DFT results

Formula & Space group & Functional & Plasma frequency ω$_{p}$ [eV] & rms band velocity at the Fermi level [×10⁵ m/s] & ρ$_{0λ}$ product [×10⁻¹⁶ Ω m²] & Smallest principal plasma frequency [eV] & Drude plasma energy (maximum over directions) [eV] & ρλ product along the best axis [×10⁻¹⁶ Ω m²] \\
\hline
V2CrMn3 & P4/mmm & DFT-r2SCAN & 4.58 & 5.85 & 14.5 & 4.56 & 4.62 & 14.0 \\
Sc$_{4}$SnTe$_{3}$ & I4/mmm & r2SCAN+rVV10 & 3.78 & 5.22 & 18.7 & 3.37 & 3.96 & 17.4 \\
Cr3Fe3SiAs2 & P-62m & DFT-r2SCAN & 1.60 & 1.49 & 31.3 & 1.55 & 1.62 & 30.7 \\
La2Rh4ZnAs3 & P-4m2 & DFT-r2SCAN & 3.05 & 3.60 & 21.1 & 1.77 & 3.52 & 16.1 \\